Calculated properties

PbZrF6 (Cmme), (111) surface / r2SCAN / surface energy: 0.4 J m-2
LiMnIrH6 (F-43m), (211) surface / r2SCAN (remark: may be polar) / surface energy: 0.8 J m-2
rock-salt PbSe (Fm-3m), (100) surface / r²SCAN+rVV10 / surface energy: 0.4 J m-2
Sc2Pd(3 1 1) slab (Fd-3m) / r2SCAN / surface energy: 1.5 J m-2
TeBr(2 0 -1) slab (C2/m) / r²SCAN+rVV10 / surface energy: 0.1 J m-2
MgSb2Te4(0001) slab (R-3m) / r²SCAN+rVV10 / surface energy: 0.2 J m-2
PF5(11-22) slab (P63/mmc) / r²SCAN+rVV10 / surface energy: 0.1 J m-2
Mn7Fe (Fm-3m), (211) surface / r2SCAN / surface energy: 2.0 J m-2